With r2SCAN+SOC, we obtain for the (001) surface of ScAgSe2 [P212121] (13.1 Å film) an ionization energy of 6.07 eV.

Calculations on the (11-20) surface of KClF6 [R-3] (7.5 Å film) with r2SCAN yield an ionization energy of 8.49 eV.

With HISS, we obtain for the (010) surface of InGa3N3As [Cm] (7.0 Å film) an ionization energy of 5.92 eV.

With HSE06, we obtain for the (110) surface of Sr2MgBi2 [Cmc21] (14.1 Å film) an ionization energy of 3.25 eV.

Calculations on a (11-20)-oriented surface of La1 Se1 Te1 Tl1 [R3m, No. 160] (6.7 Å thick) with PBEsol yield an ionization energy of 4.14 eV.

Calculations on a (110)-oriented surface of Po1 Sn1 [F-43m, No. 216] (7.6 Å thick) with LDA yield an ionization energy of 4.42 eV.

With HSE06, we obtain for P_S (site 2 of 2) in a sheet of ordered InSe0.75S0.25 (sublattice concentration 1/4) an ionization energy of 6.31 eV.

Calculations on a (010)-oriented film of C1 Ge9 (thickness ~8 Å, Si replacing the outermost Ge atoms) with MS-PBEl yield an ionization energy of 4.68 eV.